Simulation summary

* CH3CH(CH3)OH adsorbed on Ru(0001) precovered with 1.3 PhEt per nm², 1.59 nm² cell, PhEt: ethylbenzene: rev-vdW-DF2 (remark: this method missed its lab check on clean surfaces; the clean surface's cell may differ in width) change in adsorption energy from the clean surface (positive if weaker) 0.13 eV